Simulation summary

DFT (r2SCAN) gives TlSc5S8 (C2/m) a net magnetization of 0.00 μB/atom.